Within r2SCAN meta-GGA, the Sr-Zr pair (Sr_Hf–Zr_Hf) in baddeleyite-type HfO2 (net charge -2 e) is found to have a mean QTAIM charge q(O) of 2 atoms 3.1 Å from the centre of the defect of -1.33 e, an atoms-in-molecules (AIM) charge of one oxygen atom 3.4 Å from the defect's center of -1.35 e, an atoms-in-molecules (AIM) charge of one oxygen atom 3.8 Å from the defect's center of -1.36 e, an atoms-in-molecules (AIM) charge of one oxygen atom 3.9 Å from the defect's center of -1.34 e, an atoms-in-molecules (AIM) charge of one oxygen atom 4.1 Å from the defect's center of -1.36 e and an atoms-in-molecules (AIM) charge of one oxygen atom 4.2 Å from the defect's center of -1.35 e.
Within r2SCAN meta-GGA, the Hf-Si pair (Hf_La–Si_La) in A-type La2O3 (net charge +2 e) is found to have an atoms-in-molecules (AIM) charge of one oxygen atom 3.8 Å from the defect's center of -1.39 e, an atoms-in-molecules (AIM) charge of one oxygen atom 4.4 Å from the defect's center of -1.38 e and a mean QTAIM charge q(La) of 2 atoms 5.0 Å from the centre of the defect of 2.10 e.
Within r2SCAN meta-GGA, the Cl-Ga pair (Cl_O–Ga_Al) in alpha-Al2O3 (net charge -1 e) is found to have an atoms-in-molecules (AIM) charge of one oxygen atom 2.1 Å from the defect's center of -1.64 e, an atoms-in-molecules (AIM) charge of one oxygen atom 2.2 Å from the defect's center of -1.64 e, a mean QTAIM charge q(O) of 2 atoms 2.4 Å from the centre of the defect of -1.65 e, an atoms-in-molecules (AIM) charge of one aluminum atom 2.4 Å from the defect's center of 2.50 e, an atoms-in-molecules (AIM) charge of one aluminum atom 2.6 Å from the defect's center of 2.51 e and an atoms-in-molecules (AIM) charge of one oxygen atom 2.7 Å from the defect's center of -1.68 e.